Simulation summary

Q: What does SevenNet-0 (machine-learned potential) give for AlLa2O6Ru (P4/mmm)?
A: The bulk modulus B is 198 GPa.